Calculated properties

At the PBEsol level, Ga$_{3}$As$_{2}$Sb (space group P3m1, no. 156) shows an average volume per atom of 24.6 A^3/atom. According to PBE, a two-dimensional (2D) nanosheet of Sn$_{3}$Se$_{4}$S$_{2}$ (in-plane uniaxial ε = -1%, ⊥ shortest lattice translation) has an ionization potential of 6.20 eV. According to PET-MAD-S 1.6 (machine-learned potential), VMoZn$_{6}$ (space group P4/mmm, no. 123) (under biaxial strain of +1.6% in the (100) plane) has an E$_{strain}$ of 4.271 meV atom⁻¹ and a mean in-plane normal stress in the tension-positive convention of 3.094 GPa. According to PBE, AgAuS (space group Cmcm, no. 63) has an orientationally averaged effective hole mass (harmonic average) of 0.126 mₑ. At the r2SCAN level, FeCoB$_{2}$ (space group Pmc2$_{1}$, no. 26) shows a magnetization M of 0.30 μ_B/atom. According to GW (G₀W₀@PBE), cubic BaSnO$_{3}$ (space group Pm$\bar{3}$m, no. 221) (starting from the Pm-3m structure) has a calculated band gap E$_{g}$ of 2.07 eV. In experiments on it, the band gap is 3.1 eV (perovskite). According to PET-OMat-S (machine-learned potential), Mo$_{2}$Cr$_{2}$CN$_{3}$ (space group P3m1, no. 156) has an E$_{f}$ of -0.41 eV atom⁻¹. At the r2SCAN level, RbMnBO$_{3}$ (space group P2$_{1}$3, no. 198) shows a magnetization M of 0.00 μ_B/atom. At the GFN1-xTB (tight binding) level, Ti$_{2}$VMoN$_{4}$ (space group Cm, no. 8) (under biaxial strain of +3.6% in the (010) plane) shows an average volume per atom of 8.9 A^3/atom. According to PBEsol, GeFe$_{2}$O$_{4}$ (space group Fd$\bar{3}$m, no. 227) (at 3 GPa) has a magnetization M of 1.14 μ_B/atom. At the PBE0@PBE level, rosiaite-type CaSb$_{2}$O$_{6}$ shows a calculated band gap E$_{g}$ of 5.16 eV. When it is measured, the band gap is 3.6 eV (layered structure). At the MACE-MPA-0 (machine-learned potential) level, Au$_{2}$ZnSnS$_{4}$ (space group I$\bar{4}$2m, no. 121) shows an E$_{f}$ of -0.24 eV atom⁻¹. At the PET-OMAD-S (machine-learned potential) level, 2H-CuInO$_{2}$ (uniaxially strained by +3% along [0001]) shows an E$_{strain}$ of 9.339 meV atom⁻¹ and a uniaxial tensile stress (negative in compression) of 7.305 GPa. At the r2SCAN level, WZrS$_{2}$Te$_{2}$ (space group P$\bar{6}$m2, no. 187) shows a N(E) within ~0.2 eV of E$_{F}$ of 0.471 states/eV per atom. At the revPBE+D3(BJ) level, MgAgHgSn (space group F$\bar{4}$3m, no. 216) shows an average volume per atom of 20.8 A^3/atom. According to PBE, MnP-type FeAs (space group Pnma, no. 62) (at 10 GPa) has a maximum local spin moment of 0.915 μB. As measured, FeAs (MnP type, Pnma) at ambient pressure has an ordered moment of 0.5 μB (for Fe, double helix magnetic order).